Computed values

Crystal  Space group  Case  Method  Remark  Energy of formation [eV]
Cd₃Mg₃S₄Te₂  P3m1, #156  neutral Cd monovacancy (next to 3 S and 1 Te), relative to the pure elements, supercell of 48 atoms  PBEsol+D3(BJ)  doubtful: it includes the strain energy of another functional's geometry  2.8
Pd₇Sr₃Si₂  C2/m, #12  neutral native Sr interstitial, relative to the pure elements, supercell of 36 atoms  GGA-PBEsol  -  4.2
YSc2GaN4  Pm  neutral N vacancy (next to 1 Ga, 1 Sc and 2 Y), 32-atom cell, from the pure elements  GGA-PBEsol  -  3.3
SnIn₂Pd₂RhY₃  Cm, #8  neutral Y monovacancy (site 2 of 2), relative to the pure elements, supercell of 27 atoms  HSE06 hybrid DFT  doubtful: it includes the strain energy of another functional's geometry  3.6
CrTi₈WC₁₀  C2/m, #12  neutral antisite Cr on the Ti sublattice (site 3 of 4), relative to the pure elements, supercell of 40 atoms  HSE06 hybrid DFT  doubtful: it includes the strain energy of another functional's geometry  2.9
Ag7Cu  Cmmm  neutral Cu vacancy, 32-atom cell, Ag-rich  DFT-LDA  doubtful: it includes the strain energy of another functional's geometry  1.2
HfGeO4  P21212  neutral Ge-on-Hf antisite, 24-atom cell, from the pure elements  MACE-MPA-0+D3(BJ) (machine-learned potential)  -  5.7
ZnInGaSe3Te  P1  neutral Te-on-Se antisite (site 3 of 3), 35-atom cell, from the pure elements  GGA-PBEsol  -  0.5
Ba3Sr3As4P2  P-62m  neutral As-on-P antisite, 36-atom cell, from the pure elements  GGA-PBEsol  -  0.0
Nb₃Ba₂CsO₁₀  P4/mmm, #123  neutral Ba monovacancy, relative to the pure elements, supercell of 32 atoms  MACE-MPA-0 (machine-learned potential)  -  7.6
Al₇Ga₅  C2/m, #12  neutral antisite Ga on the Al sublattice (next to 7 Al and 5 Ga), 36-atom supercell, Al-rich conditions  r2SCAN+D4  -  -0.1
Ti2NbSn  Ama2  neutral Ti vacancy (site 1 of 2), 32-atom cell, from the pure elements  optB88-vdW  doubtful: it includes the strain energy of another functional's geometry  1.5
tetragonal iron hemiboride  -  neutral antisite B on the Fe sublattice, 24-atom supercell, Fe-rich conditions  SevenNet-0 (machine-learned potential)  -  3.1
Pb2Cd2S3Te  P1  neutral F interstitial, 32-atom cell, from the pure elements  GGA-PBEsol  -  -2.3
AuRbS₂O₈  P1̄, #2  neutral native Au interstitial, relative to the pure elements, supercell of 36 atoms  r2SCAN meta-GGA  -  1.9
Ta2ReS5Se  Cm  neutral S interstitial, 36-atom cell, from the pure elements  r2SCAN+D3(BJ)  -  2.1
TiHfSi₂O₈  C222, #21  neutral Hf monovacancy, relative to the pure elements, supercell of 48 atoms  GGA-PBEsol  -  14.8
AlInSc₂N₄  P4/mmm, #123  neutral In monovacancy, relative to the pure elements, supercell of 32 atoms  r2SCAN+rVV10  doubtful: it includes the strain energy of another functional's geometry  4.7
ZnPdYGe₂  I4̄m2, #119  neutral antisite Ge on the Pd sublattice, relative to the pure elements, supercell of 25 atoms  HSE06 hybrid DFT  doubtful: it includes the strain energy of another functional's geometry  3.5
Ti2MoBi  P4/mmm  neutral Bi vacancy, 32-atom cell, from the pure elements  HSE06 hybrid DFT  doubtful: it includes the strain energy of another functional's geometry  1.4
MoZrS₄  P3̄m1, #164  neutral native S interstitial, relative to the pure elements, supercell of 48 atoms  rVV10  doubtful: the cells may differ in a second way, such as a distortion that only some of them made, so their differences needn't come from the stated change  1.4
AgRbSiF₆  P312, #149  neutral native F interstitial, relative to the pure elements, supercell of 27 atoms  r2SCAN meta-GGA  -  -1.5
Zn₆SSe₂Te₃  Pm, #6  neutral Zn monovacancy (site 3 of 6), relative to the pure elements, supercell of 24 atoms  DFT-LDA  doubtful: it includes the strain energy of another functional's geometry  2.4
Zr₂N₂Te  P3̄m1, #164  neutral Te monovacancy, relative to the pure elements, supercell of 30 atoms  rev-vdW-DF2  doubtful: it includes the strain energy of another functional's geometry  2.3
In₂Pd₄ZrHf  P6̄m2, #187  neutral Zr monovacancy, relative to the pure elements, supercell of 32 atoms  GGA-PBEsol  -  3.3
Ga₂InAs₃  P4̄m2, #115  neutral antisite Ga on the As sublattice (site 2 of 3), relative to the pure elements, supercell of 24 atoms  r2SCAN meta-GGA  -  2.0
InAg  P6/mmm, #191  neutral In monovacancy (site 1 of 2), 36-atom supercell, In-rich conditions  PET-OMat-S (machine-learned potential)  -  0.7
ZnCdO₂  I4̄2d, #122  neutral Zn monovacancy, relative to the pure elements, supercell of 32 atoms  SevenNet-0 (machine-learned potential)  -  5.4
AlPtHf  P31m, #157  neutral antisite Pt on the Al sublattice, relative to the pure elements, supercell of 27 atoms  HSE06 hybrid DFT  doubtful: it includes the strain energy of another functional's geometry  -0.2
Zr5Ti3N8  P2/m  neutral Ti vacancy (site 1 of 3), 32-atom cell, from the pure elements  GGA-PBEsol  -  3.4
Pt₃TiSe₈  P3̄m1, #164  neutral antisite Ti on the Pt sublattice (site 1 of 2), relative to the pure elements, supercell of 36 atoms  PET-MAD-S 1.6 (machine-learned potential)  doubtful: it includes the strain energy of another functional's geometry  -1.6
Ga₃In₂P₃As₂  R3m, #160  neutral Ga monovacancy (site 3 of 3), relative to the pure elements, supercell of 40 atoms  DFT-LDA  doubtful: it includes the strain energy of another functional's geometry  4.0